Computed values

We ran r²SCAN+SOC on Mg₃AuN [Pm3̄m, cubic] and found that its electronic density of states near the Fermi level (within about 0.2 eV) is 0.245 states/eV per atom.
We ran optPBE-vdW on Sc4Zn3Al [R-3m] and found that its electronic density of states near the Fermi level (within about 0.2 eV) is 0.838 states/eV per atom.
We ran PBEsol on SiSn [P3m1, trigonal] (-1.2% biaxial strain in the (10-10) plane) and found that its electronic density of states near the Fermi level (within about 0.2 eV) is 0.192 states/eV per atom, its direction-averaged Drude plasma frequency is 2.235 eV, its mean ρ0 × λ over crystal directions is 51.88 10⁻¹⁶ Ω m², its energy relative to the unstrained structure is 2.237 meV/atom and its mean biaxial stress (tension positive) is -1.205 GPa.
When TaIn₃ [I4/mmm, tetragonal] is calculated with optB88-vdW, the electronic density of states near the Fermi level (within about 0.2 eV) is 0.362 states/eV per atom and the average band velocity magnitude at EF is 3.429 10⁵ m/s.
When V₃N [P6₃22, hexagonal] (on the lattice of W3N) is calculated with HSEsol, the electronic density of states near the Fermi level (within about 0.2 eV) is 0.588 states/eV per atom.
When TiRhSn [P6₃/mmc, hexagonal] (on the lattice of TiRhGe) is calculated with PBEsol+SOC, the electronic density of states near the Fermi level (within about 0.2 eV) is 0.614 states/eV per atom.
When Y₄C₂SbP [P6̄m2, hexagonal] (on the lattice of Sc4C2SbP) is calculated with r2SCAN, the electronic density of states near the Fermi level (within about 0.2 eV) is 0.298 states/eV per atom.
We ran vdW-DF3-opt2 on SnGe₃ [R3m, rhombohedral] (+0.5% biaxial strain in the (0001) plane) and found that its electronic density of states near the Fermi level (within about 0.2 eV) is 0.080 states/eV per atom.
When PdCuAsO [P4/nmm, tetragonal] is calculated with HSE06, the electronic density of states near the Fermi level (within about 0.2 eV) is 0.417 states/eV per atom.
When TaCoIr2 [I-4m2] is calculated with rMS-RPBEl, the electronic density of states near the Fermi level (within about 0.2 eV) is 0.825 states/eV per atom and the average band velocity magnitude at EF is 2.704 10⁵ m/s.
We ran OFR2 on KSrHf₂O₆ [P4/mmm, tetragonal] and found that its electronic density of states near the Fermi level (within about 0.2 eV) is 0.537 states/eV per atom.
When TiAg [Pmma] is calculated with r2SCAN, the electronic density of states near the Fermi level (within about 0.2 eV) is 0.733 states/eV per atom, the average band velocity magnitude at EF is 3.855 10⁵ m/s, the near-EF spin polarization is -2.96 % and the maximum local spin moment is 1.170 μ_B.
When MnP-type platinum monogermanide (-1.5% biaxial strain in the (001) plane) is calculated with HSE12s, the electronic density of states near the Fermi level (within about 0.2 eV) is 0.191 states/eV per atom, the energy relative to the unstrained structure is 6.005 meV/atom and the mean biaxial stress (tension positive) is -4.114 GPa.
When Zr2Ag3 [P4/nmm] (+2% biaxial strain in the (100) plane) is calculated with LDA, the electronic density of states near the Fermi level (within about 0.2 eV) is 0.606 states/eV per atom.
When Pt₂AgGa₂ [P3̄m1, trigonal] (on the lattice of Pt2ZnGa2) is calculated with TM, the electronic density of states near the Fermi level (within about 0.2 eV) is 0.327 states/eV per atom.
We ran rSCAN on YScAu₂Ge₂ [P3m1, trigonal] (+1.6% biaxial strain in the (0001) plane) (remark: doubtful: the average over energy may be far from the value at the Fermi level itself, and can even change the other way) and found that its electronic density of states near the Fermi level (within about 0.2 eV) is 0.242 states/eV per atom.
When Cr2Zn [I4/mmm] (on the lattice of Cr2Al) is calculated with PBEsol, the electronic density of states near the Fermi level (within about 0.2 eV) is 0.836 states/eV per atom and the average band velocity magnitude at EF is 2.129 10⁵ m/s.
We ran LDA on L12 ZnPt3 [Pm-3m] (on the lattice of CoPt3) (remark: doubtful) and found that its electronic density of states near the Fermi level (within about 0.2 eV) is 0.816 states/eV per atom and its average band velocity magnitude at EF is 4.411 10⁵ m/s.
When Zr₆CSb [R3̄, rhombohedral] (on the lattice of Ti6CSb) is calculated with HISS+SOC, the electronic density of states near the Fermi level (within about 0.2 eV) is 0.562 states/eV per atom.
We ran LDA on SrLaIr [Cmcm, orthorhombic] and found that its electronic density of states near the Fermi level (within about 0.2 eV) is 0.658 states/eV per atom.
When CaYSi₂ [Amm2, orthorhombic] is calculated with BEEF-vdW, the electronic density of states near the Fermi level (within about 0.2 eV) is 0.568 states/eV per atom and the average band velocity magnitude at EF is 3.376 10⁵ m/s.
When PbHgSeTe [P6̄m2, hexagonal] is calculated with optB88-vdW, the electronic density of states near the Fermi level (within about 0.2 eV) is 0.125 states/eV per atom.
When LaGaZn [C2/m] is calculated with PBEsol, the electronic density of states near the Fermi level (within about 0.2 eV) is 0.499 states/eV per atom, the isotropic shear modulus μ (Hill approximation) is 42.89 GPa, the E_VRH is 104.7 GPa, the direction-averaged Drude plasma frequency is 2.485 eV, the mean ρ0 × λ over crystal directions is 31.95 10⁻¹⁶ Ω m² and the ν_VRH is 0.221.
When CaMgGa3 [I-4m2] (on the lattice of CaZnGa3) is calculated with HSE06, the electronic density of states near the Fermi level (within about 0.2 eV) is 0.193 states/eV per atom.
When ScTiP [P4/nmm] is calculated with HSEsol+SOC, the electronic density of states near the Fermi level (within about 0.2 eV) is 0.667 states/eV per atom.
We ran rev-vdW-DF2 on PdAl₂Se₄ [P4̄2m, tetragonal] and found that its electronic density of states near the Fermi level (within about 0.2 eV) is 0.688 states/eV per atom.
When ZrTiBSe [P6̄m2, hexagonal] (on the lattice of ZrTiCSe) is calculated with LDA, the electronic density of states near the Fermi level (within about 0.2 eV) is 0.511 states/eV per atom.
We ran LDA (VWN) on NbPtS2Se2 [P-3m1] and found that its electronic density of states near the Fermi level (within about 0.2 eV) is 0.475 states/eV per atom.
When MgTaPt₂ [P4/mmm, tetragonal] is calculated with OFR2, the electronic density of states near the Fermi level (within about 0.2 eV) is 0.358 states/eV per atom and the average band velocity magnitude at EF is 6.727 10⁵ m/s.
When GeSi₇C₂ [R3m, rhombohedral] (at 2 GPa) is calculated with r²SCAN+SOC, the electronic density of states near the Fermi level (within about 0.2 eV) is 0.074 states/eV per atom.
We ran vdW-DF2 on ScRh2Si2 [I4/mmm] (on the lattice of ScCu2Si2) and found that its electronic density of states near the Fermi level (within about 0.2 eV) is 0.466 states/eV per atom.
When WReS4 [P-6m2] is calculated with r²SCAN+D3(BJ), the electronic density of states near the Fermi level (within about 0.2 eV) is 0.580 states/eV per atom.